{"formula": "GaMn2CrN", "sg": "P4/mmm, #123", "case": "-3% biaxial strain in (001), no Poisson relaxation", "xc": "LDA", "N(E) within ~0.2 eV of E_F [states/eV per atom]": 0.951, "spin polarization near E_F [%]": 17.52, "largest atomic spin magnetic moment [Bohr magnetons]": 0.681, "avg. in-plane stress (+ = tension) [GPa]": -24.24}